formula & space group & system & method & result \\
\hline
HCrO$_2$ & Cc, no. 9 & neutral point defect V$_{O}$ (site 2 of 2), 32-atom supercell, referenced to the pure elements & r2SCAN & formation enthalpy 5.51 eV \\
(11-20)-oriented Sr$_2$PdGa$_3$ surface & P-6m2, no. 187 & t$_{film}$ = 8.7 Å & r²SCAN-L & work function Φ 3.29 eV \\